DFT results

Formula; System; Method; Remark; Internuclear distance of the sulfur-hydrogen bond [Å]; Internuclear distance of the sulfur-zinc bond [Å]; Hydrogen-bond distance from the donated H to the S acceptor [Å]; Acceptor···H separation in the H bond accepted from N–H [Å]
zinc-blende ZnS(110) with one H2S per outermost Zn, two thirds intact and one third as SH + H; "surface S atom (bonded to H and Zn; accepting an H bond from N, donating an H bond to S; 0.3 Å above the adsorbate-free surface's top heavy atom) beside reacted HNMe2 (turned into C2H8N (with H from the slab, with no bond to the surface)), adsorbate coverage of 0.82 per nm²"; r²SCAN+rVV10; "the surface is metastable, as it has a lower form; other products may be lower"; 1.35; 2.29; 2.66; 1.99